Computed values

| Formula | Symmetry | Functional | Remark | ΔE_mix vs. R-3 SnPS3 and R-3 SnAsS3 [meV per atom] |
|---|---|---|---|---|
| Sn2AsPS6 | R3 | rVV10 | doubtful: the cell and its end members may not have kept one structure | 0.225 |